When C on Si's site next to a vacancy of Si in diamond cubic Si [Fd-3m] (charge -1, spin 1/2, about Cs symmetry, nucleus: Si with 4 Si at 2.36 Å, 3.8 Å from the atom with the most spin) is calculated with HSE06 (remark: the isotropic part lacks core polarization), the principal ²⁹Si hyperfine value (smallest in size) is -22.3 MHz, the principal ²⁹Si hyperfine value (middle in size) is -23.4 MHz and the principal ²⁹Si hyperfine value (largest in size) is -37.1 MHz.